Compound & Symmetry & Case & Functional & Remark & Result \\
\hline
lone Au ad-atom on Ag(100) & - & - & r2SCAN+rVV10 & - & energy change on exchange with a surface atom -0.067 eV \\
non-crystalline HfSiO$_{4}$ & - & reaction Si-O + CH3OH → Si-OCH3 + H-O of one molecule with one Si-O bond, at one 1.63 Å bond picked as typical, with the attacked Si bonded to 4 O, and the leaving O to 1 Si and 1 Hf at an angle of 137° to the bond & transition-state theory on r2SCAN+rVV10 & not checked against measurements; a learned potential made the glass; other bonds change too; the search is unsure in glasses with a metal; the highest of 2 saddles; includes the molecule's move from another atom, where it may react more easily; the attacked bond doesn't fully break; a higher saddle may lie on the way; no tunnelling or back reaction & log10 of the rate constant in s⁻¹ (once the molecule is beside the bond, 400 °C) -2.1; log10 of the rate constant in s⁻¹ (once the molecule is beside the bond, 900 °C) 4.1 \\
gas-phase dissociative ionization e⁻ + Ge(NMe2) → Ge + NMe2⁺ (rearranged) + 2 e⁻ & - & - & CCSD(T)//ωB97X-D3(BJ) & not checked against measurements; an atom's spin-orbit lowering may be too small & thermochemical threshold energy at 0 K 8.97 eV \\
HfO$_{2}$ in the antipolar Pbca structure, dual-substituted on the cation sublattice with 6.25% Mg and 12.5% Ta & - & stress-free, one quasi-random Hf26Ta4Mg2O64 cell & r2SCAN+rVV10 & not checked against measurements & energy relative to the polar Pca21 phase -13.1 meV per formula unit \\
HfO$_{2}$, tetragonal, S.G. P42/nmc, N on 3.12% of anion sites, compensating O vacancies on 1.56% of O sites & - & clamped to the polar phase's (111) plane at 0% biaxial strain, in its own lowest orientation, Hf32O61N2 cell & HSE06 on r2SCAN+rVV10 geometries & not checked against measurements; the tetragonal cell is distorted, and is tetragonal only on average & highest filled level relative to the polar Pca21 film's (aligned at the anions) 0.10 eV; lowest empty level relative to the polar Pca21 film's (aligned at the anions) 0.76 eV \\
aluminum antimonide & F$\bar{4}$3m, No. 216 & substitutional Ga on the Al site at the Sb-core 90° Shockley partial, Burgers vector 1/6⟨112⟩, line along ⟨110⟩, glide plane (111), core structure: glide set, with the double-period reconstruction, one defect per 17.5 Å of line & r²SCAN & - & distance from Ga to its nearest atom (at the core, charge 0) 2.62 Å; Löwdin charge of Ga (at the core, charge 0) -0.18 e; distance of its best site from the core's centre (charge 0) 4.8 Å; excess Voronoi volume of its best site in the clean core (charge 0) -3.4 % \\
reaction 2 NiCp2(g) + 13/4 [AlH(CH3)2]2(g) → Ni2Al3(s) + 7/2 Al(CH3)3(g) + 4 CpH(g) + 5/2 CH4(g) & - & - & ωB97M-V with measured sublimation enthalpies and rev-vdW-DF2's formation energy of the solid & this method missed its lab check & reaction enthalpy at 298 K -3.98 eV \\
hexagonal lanthana & P$\bar{3}$m1, No. 164 & point defect Sb$_{\mathrm{La}}$, charge -1, spin 1/2, about Cs symmetry, nucleus: La with 7 O at 2.36 to 2.79 Å, 3.48 Å from the atom with the most spin, mean of 2 alike & DD-PBE0 on HSE06 geometries & this charge is never the stable one & net spin on the atom (in its Voronoi cell) 0.037 electrons \\
monoclinic hafnia & - & H$_{\mathrm{i}}$-Ti$_{\mathrm{Hf}}$ complex, net spin 0 μB at charge -1 and 1 μB at charge -2, in a metastable form at charge -2 & r²SCAN & one charge is never the lowest (negative U); the pair isn't bound at some charges; the host also self-traps holes; such energies were too low in their lab check & vertical emission energy if radiative (hole capture at charge -2) 2.88 eV \\
cubic gallium(III) arsenide & - & point defect O$_{\mathrm{As}}$, charge +1, C3v symmetry, local vibrational mode: the 2nd highest of 2 & r²SCAN & may lie within the host's longitudinal optical band & harmonic wavenumber 290 cm-1; harmonic wavenumber (64-site cell, one k-point) 293 cm-1 \\
amorphous In-Ga-Zn oxide (In:Ga:Zn = 4:1:1) & - & In atom (bonded to 5 O; 3.73 Å from the defect) at an O vacancy (charge +2; the missing O was bonded to 4 In; nearest metals In at 2.0 Å, In at 2.3 Å, In at 2.5 Å, In at 2.6 Å and In at 3.1 Å) & r²SCAN & such values missed their lab check, which had only other elements; a learned potential made the glass; includes a lasting rearrangement of the glass & quadrupole coupling C_Q of ¹¹⁵In -78 MHz; field-gradient asymmetry η 0.21 \\
NiCl adsorbed on Ni-terminated δ-Ni2Si(100) (axes b < a < c) precovered with 3.8 N(CH3)2 per nm² & - & 1.05 nm² cell & r2SCAN+rVV10//rev-vdW-DF2 & the same calculation in rev-vdW-DF2 missed its lab check on clean surfaces; the layer rearranges into a higher form than its reference, and a lower one may exist & formation energy (against Ni(s), HCl(g) and H2(g)) -1.56 eV; change in adsorption energy from the clean surface (positive if weaker) -0.11 eV \\